{"formula": "bare Re(0001)", "case": "ordered monolayer of the carboxylic acid C9H18O2 (R-COOH → RCOO* + ½ H2, R = octyl), 4.36 molecules per nm², 2 per cell", "xc": "rev-vdW-DF2", "remark": "not checked against measurements", "average reaction energy per adsorbate (uncoated surface and gas as reference, negative = favourable) [eV]": -2.07, "areal reaction energy ΔE/A (uncoated surface and gas as reference, ΔE < 0 favorable) [eV/nm²]": -9.0, "WF of the uncoated surface [eV]": 5.28}
{"formula": "amorphous In-Ga-Zn-O (In:Ga:Zn = 2:3:1)", "case": "In atom (neighbours O at 2.01, 2.06, 2.08, 2.16 and 2.58 Å; nearest metal Zn at 2.79 Å), defect-free quenched configuration #8", "xc": "LAK ΔSCF on r2SCAN geometries", "remark": "not checked against measurements; a learned potential made the glass", "In 3d XPS binding energy shift vs. the mean over In atoms in the defect-free film [eV]": -0.08}
{"formula": "(Si, C)-codoped rock-salt Al0.75Sc0.25N with 2.08% of the cations replaced by Si and 2.08% of the anions by C", "case": "cell and ions relaxed to zero stress, single Al35Sc12SiCN47 SQS cell", "xc": "r2SCAN+rVV10", "remark": "not checked against measurements", "a-axis length [Å]": 4.172}
{"formula": "(K,Nb)-substituted perovskite CaTiO3 with 1 K_Ca and 1 Nb_Ti in a 8-f.u. cell", "case": "single-domain crystal at 0 K modeled by one zero-stress SQS, strain held fixed, space group P1, pseudocubic lattice constants a ≤ b ≤ c", "xc": "DFT (LDA)", "remark": "the same calculation in r2SCAN+rVV10 missed its lab check; the perovskite cell's tilts and polarity may come from its cation order; the cell is polar, so this may be a frozen ferroelectric's response; r2SCAN+rVV10 overestimates undoped CaTiO3's permittivity", "average static permittivity ⟨ε_s⟩": 257, "a-axis static dielectric constant": 172, "static relative permittivity along the b axis": 489, "c-axis static κ": 109}
{"formula": "Cl2 on bare hex-La2O3(0001)", "case": "adsorbed without dissociation, 0.83/nm²", "xc": "rev-vdW-DF2//r2SCAN+rVV10", "remark": "not checked against measurements; partly dissociated, with a bond stretched by over 18%", "adsorption energy (negative if bound) [eV]": -1.04}
{"formula": "reaction Ni(CH3N(CH3)CH2C(CH3)O)(dmap)* → Ni(dmap)* + CH3N(CH3)CH2C(CH3)O* on Ni/Si-terminated NiSi(010) (axes b < a < c)", "case": "dmap: 1-dimethylamino-2-propoxide", "xc": "rev-vdW-DF2", "remark": "this method puts whole depositions too far uphill", "ΔE_rxn (species adsorbed separately) [eV]": -2.19}
{"formula": "gas-phase dissociative ionization e⁻ + SbCl3(PMe3) → SbCl3 + PMe3⁺ + 2 e⁻", "xc": "B2GP-PLYP-D3(BJ)//ωB97X-D3(BJ)", "remark": "not checked against measurements", "thermodynamic threshold energy at 0 K [eV]": 8.43}
{"formula": "the reactant complex of the gas-phase protolysis TaH3Cp2 + CH3C(O)OH → TaH2(CH3C(O)O)Cp2 + H2", "case": "singlet", "xc": "ωB97X-D3(BJ)", "entropy relative to the separated reactants at 298 K and 1 bar [J/(mol K)]": -158.3, "overall charge on the first reactant's atoms by Hirshfeld (stockholder) partitioning [e]": 0.05}